DFT results

| crystal | case | theory | remark | adsorption energy, defined as E(adsorbate/surface) − E(surface) − E(free adsorbate) [eV] |
|---|---|---|---|---|
| (1,3-cyclohexadiene)(methylcyclopentadienyl)iridium adsorbed on bare Ir(111) | coverage 0.98 per nm², intact | rev-vdW-DF2 | the same calculation in r2SCAN+rVV10 missed its lab check; partly dissociated, with a bond stretched by over 18% | -3.04 |
| MeOH adsorbed on bare rutile GeO2(110) | coverage 0.93 per nm², intact | ωB97M-V//r2SCAN+rVV10 | depends on the slab's thickness | -1.74 |